Calculations on CdMg₃Te₄ in P4̄3m, no. 215 with the study of doping limits (r²SCAN+rVV10, against HSE06's band edges) yield a n-type doping limit below the conduction-band bottom of 0.16 eV.

With the study of doping limits (r²SCAN+rVV10, against HSE06's band edges), we obtain for matlockite-type BaIF in P4/nmm a n-type doping limit below the conduction-band bottom of -0.30 eV, a p-type doping limit above the valence-band top of 0.07 eV and a higher doping limit of 0.07 eV.

With the study of doping limits (r²SCAN, against HSE06's band edges), we obtain for Zn2TiO4 in I-42d a n-type doping limit below the conduction-band bottom of 0.22 eV and a p-type doping limit above the valence-band top of 1.57 eV.

With the study of doping limits (r²SCAN+rVV10, against HSE06's band edges), we obtain for Cu₂Ga₂Se₃Te in C2, no. 5 a n-type doping limit below the conduction-band bottom of 0.59 eV and a p-type doping limit above the valence-band top of -0.22 eV.

Calculations on chalcopyrite MgSiAs2 in I-42d with the study of doping limits (r²SCAN, against HSE06's band edges) yield a n-type doping limit below the conduction-band bottom of 0.08 eV and a p-type doping limit above the valence-band top of 0.04 eV.

With the study of doping limits (r²SCAN, against HSE06's band edges), we obtain for O₄PdS in C2/c, no. 15 a n-type doping limit below the conduction-band bottom of 0.49 eV, a p-type doping limit above the valence-band top of -0.29 eV and a lower doping limit of -0.29 eV.

Calculations on AsPPt in P2₁3, no. 198 with the study of doping limits (r²SCAN, against HSE06's band edges) yield a n-type doping limit below the conduction-band bottom of -0.83 eV, a p-type doping limit above the valence-band top of -1.15 eV and a lower doping limit of -1.15 eV.

Calculations on CuSSb in Pnma, no. 62 with the study of doping limits (r²SCAN, against HSE06's band edges) yield a n-type doping limit below the conduction-band bottom of -0.06 eV, a p-type doping limit above the valence-band top of -0.81 eV and a lower doping limit of -0.81 eV.

Calculations on As₂Mg₂Zn in P3m1, no. 156 with the study of doping limits (r²SCAN, against HSE06's band edges) yield a n-type doping limit below the conduction-band bottom of 0.199 eV and a p-type doping limit above the valence-band top of -0.38 eV.

Calculations on alpha-O₇V₂Zn₂ with the study of doping limits (r²SCAN, against HSE06's band edges) yield a n-type doping limit below the conduction-band bottom of -0.03 eV, a p-type doping limit above the valence-band top of 1.47 eV and a lower doping limit of -0.03 eV.

With the study of doping limits (r²SCAN, against HSE06's band edges), we obtain for stannite-type CdCu₂Se₄Sn a n-type doping limit below the conduction-band bottom of -0.04 eV, a p-type doping limit above the valence-band top of 0.16 eV and a higher doping limit of 0.16 eV.

Calculations on InSbSe₃ in R3m, no. 160 with the study of doping limits (r²SCAN+rVV10, against HSE06's band edges) yield a n-type doping limit below the conduction-band bottom of 0.22 eV and a p-type doping limit above the valence-band top of -0.30 eV.

Calculations on CdCuGaS₃ in Cm, no. 8 with the study of doping limits (r²SCAN, against HSE06's band edges) yield a n-type doping limit below the conduction-band bottom of 0.14 eV, a p-type doping limit above the valence-band top of -0.07 eV and a lower doping limit of -0.07 eV.

Calculations on Mg₃O₈V₂ in Cmce, no. 64 with the study of doping limits (r²SCAN, against HSE06's band edges) yield a n-type doping limit below the conduction-band bottom of 0.41 eV and a p-type doping limit above the valence-band top of 1.48 eV.

Calculations on Cd₂GeP₄Sn in I4̄, no. 82 with the study of doping limits (r²SCAN, against HSE06's band edges) yield a n-type doping limit below the conduction-band bottom of -0.15 eV, a p-type doping limit above the valence-band top of 0.17 eV and a lower doping limit of -0.15 eV.

Calculations on CsMgTbTe₃ in Cmcm, no. 63 with the study of doping limits (r²SCAN+rVV10, against HSE06's band edges) yield a n-type doping limit below the conduction-band bottom of -0.13 eV, a p-type doping limit above the valence-band top of 0.00 eV and a higher doping limit of 0.00 eV.